DFT results

Q: What does HSE06 give for AgCuSr2Ba2Sb2 in P-4m2 (remark: doubtful: it includes the strain energy of another functional's geometry)?
A: The mixing energy relative to BaSrAgSb and BaSrCuSb in the F-43m structure is 0.579 meV atom⁻¹.

Q: What does r2SCAN give for neutral antisite In on the Mg sublattice (In_Mg) in In3Mg2 in R-3m (simulation box of 35 atoms)?
A: The mean outward displacement of first-shell atoms from the defect site is 0.045 Å and the maximum atomic displacement in the host lattice is 0.105 Å.

Q: What does r2SCAN give for a neutral vacancy on the Ba sublattice (V_Ba) in CoBaF6 in R-3m (simulation box of 32 atoms)?
A: The cell spin magnetic moment is 18 μB and the highest spin magnetic moment among all atomic sites is 3.232 μB.

Task: estimate the LDA result for As replacing Si (As_Si) in CoZrSi in P4/nmm (1-in-8 replacement) (remark: doubtful: it includes the strain energy of another functional's geometry).
Answer: substitutional energy -0.3 eV

Q: What does MACE-MPA-0 (machine-learned potential) give for neutral interstitial O (O_i) in AlIn7N8 in P3m1 (pure-element reservoirs, 48-atom supercell)?
A: The formation enthalpy is -1.1 eV.

When SiC (hexagonal, P63mc) is measured, the mean surface energy is 3 J/m².
Q: What does LDA give for a SiC(010) slab in Cm (slab thickness = 7.4 Å) (remark: doubtful: it includes the strain energy of another functional's geometry)?
A: The surface energy γ is 1.4 J/m².

Task: estimate the SevenNet-l3i5 (machine-learned potential) result for a neutral vacancy on the Ge sublattice (V_Ge) (4-fold site) in GaIr4Y2Ge3 in P-4m2 (pure-element reservoirs, 30-atom supercell).
Answer: formation enthalpy 2.0 eV

Q: What does LDA give for a neutral Mg vacancy in MgHgZn2Te4 in P3m1 (32-atom cell) (remark: doubtful)?
A: The cell spin magnetic moment is 0.261 μB and the highest spin magnetic moment among all atomic sites is 0.058 μB.

Task: estimate the HSE06 result for a Ti3CN2(001) slab in P4/nmm (slab thickness = 12.7 Å).
Answer: workfunction 3.9 eV

Q: What does optB88-vdW give for an InAg3(100) slab in I4/mmm (slab thickness = 6.2 Å) (remark: doubtful: it includes the strain energy of another functional's geometry)?
A: The surface energy γ is 1.0 J/m².

Q: What does r²SCAN+SOC give for neutral antisite Mg on the Y sublattice (Mg_Y) in CuAgIrY3Mg3 in P3 (simulation box of 27 atoms)?
A: The average DOS within approximately ±0.4 eV of the Fermi level is 0.651 states/eV per atom.

Q: What does HSE06 give for Se replacing Te (Se_Te) (next to 2 Cd and 2 Hg) in ZnHgCd2Te4 in Amm2 (1-in-16 replacement)?
A: The computed widest band gap in the vicinity of the Fermi level is 1.062 eV and the computed occupied-unoccupied gap is 1.062 eV.

Q: What does r2SCAN give for an InBr2(001) slab in Pnna (slab thickness = 15.5 Å)?
A: The E_vac − E_VBM is 6.7 eV.

Task: estimate the HSE06 result for a Sr3As2(0001) slab in P-3m1 (slab thickness = 6.7 Å).
Answer: electron affinity (EA) 1.7 eV

Q: What does r2SCAN give for Ag substituting for Zn in MgZnGa in P-6m2 (1 in 12) (remark: doubtful: the cell's symmetry or starting geometry may have kept it from a lower structure)?
A: The avg. dopant–NN distance (3 neighbors) is 2.544 Å.

Q: What does LDA give for a sheet of In3Ga3STe5 in Cm (1 layer) (remark: doubtful: it includes the strain energy of another functional's geometry)?
A: The enthalpy of formation is -0.3 eV atom⁻¹.

Q: What does optB88-vdW give for a sheet of TlCaSCl in R3m (1L) (remark: doubtful)?
A: The electron affinity (EA) is 4.4 eV.

Q: What does PBEsol give for a (100) film of IrFeB (approximately 8 Å thick, indexed in the unit cell of the ordered structure)?
A: The unit-cell edge length a is 5.855 Å, the lattice parameter b is 5.855 Å, the average distance from each atom to its closest neighbor is 2.064 Å and the separation of the outermost nuclei along the surface normal is 7.081 Å.

Q: What does r2SCAN give for an AlZn3Sc4(11-20) slab in R-3m (slab thickness = 11.7 Å)?
A: The workfunction is 3.9 eV.

Q: What does PBEsol give for a neutral vacancy on the La sublattice (V_La) in BiAgLa2 in P4/mmm (simulation box of 32 atoms)?
A: The average DOS within approximately ±0.4 eV of the Fermi level is 0.848 states/eV per atom.

Task: estimate the HSE06 result for Ga2AgNaTe4 in I-4.
Answer: enthalpy of formation -0.5 eV atom⁻¹

Q: What does r2SCAN give for BaSrLaFeO6 in F-43m (remark: not the ground state; doubtful)?
A: The direction-averaged hole mass m_h (harmonic mean) is 1.761 m_0.

Task: estimate the HSE12s result for an Al2In2NP3(11-20) slab in P3m1 (slab thickness = 5.8 Å).
Answer: E_vac − E_VBM 5.9 eV

Task: estimate the PBEsol result for Mn substituting for Co (site 3 of 3) in Co3NiCu3 in R3m (16.7% Mn).
Answer: unit-cell edge length a 2.464 Å, cell length c 43.27 Å, avg. dopant–NN distance (12 neighbors) 2.507 Å and ΔV/V (per-atom volumes) 0.466 %

Q: What does r2SCAN give for Ga replacing In (Ga_In) in InVNbC in P-3m1 (dopant: Ga, 12.5%)?
A: The unit-cell edge length a is 3.107 Å, the cell length c is 13.81 Å, the avg. dopant–NN distance (12 neighbors) is 3.010 Å and the ΔV/V (per-atom volumes) is -1.435 %.

Q: What does HSE06 give for a sheet of NiS2 in P21/c (4 layers)?
A: The E_vac − E_VBM is 5.8 eV.

Task: estimate the PBEsol result for a GaPd2Ba(010) slab in Pmmn (slab thickness = 13.9 Å).
Answer: workfunction 3.6 eV

Task: estimate the PBEsol result for As replacing S (As_S) in ScKS2 in R-3m (1-in-14 replacement) (remark: doubtful: the moment doesn't fit the electron count, so bands are partly filled on this k-mesh).
Answer: cell spin magnetic moment 0.561 μB and highest spin magnetic moment among all atomic sites 0.211 μB

Task: estimate the SevenNet-0 (machine-learned potential) result for AgCu3Zn4 in R-3m.
Answer: cell volume per atom 14 Å^3/atom

Task: estimate the MS-B86bl result for neutral interstitial B (B_i) in Y2SiSe in P4/mmm (simulation box of 32 atoms).
Answer: average DOS within approximately ±0.4 eV of the Fermi level 0.260 states/eV per atom

Task: estimate the HISS result for a CdAuKS2(010) slab in P2/c (slab thickness = 5.3 Å) (remark: doubtful: it includes the strain energy of another functional's geometry).
Answer: surface energy γ 0.5 J/m²

Task: estimate the HISS result for a V2HfP(100) slab in Cmcm (slab thickness = 8.3 Å).
Answer: computed E_g 0.0 eV